Simulation summary

Cu1 Nb5 (Cmmm, #65)
functional: DFT (r2SCAN)
mass density: 8.59 g/cm³
energy relative to competing phases: 32 meV per atom
cohesive energy of the solid: 5.98 eV/atom
density of states at the Fermi level: 0.97 per eV per atom

SrMg5Au2 (Immm), (103) surface
functional: RPBE
H adsorption energy (RPBE): -0.194 eV
DFT-RPBE CO adsorption energy: -0.27 eV
ΔE_H* − ΔE_CO* from RPBE: 0.08 eV

Ba8La15SbO32 (R-3m), (02-21) surface
functional: DFT (r2SCAN)
surface energy: 0.91 J/m2

Ho5 Tl4(0001) surface (P6_3/mcm, #193)
functional: DFT (r2SCAN)
WF: 3.12 eV

Ge7 Hf1 S48 Si16 (C2, #5)
functional: r2SCANh
calculated energy gap: 2.74 eV

Hf1 Rh1(221) surface (Pm-3m, #221)
functional: r2SCAN+rVV10
surface energy: 2.10 J/m2

Hg1 O4 Y2 (C2/m, #12)
functional: DFT (r2SCAN)
volume: 14.8 Å³/atom

As1 Rh1 Tb1(201) surface (Pnma, #62)
functional: DFT (r2SCAN)
surface energy: 1.34 J/m2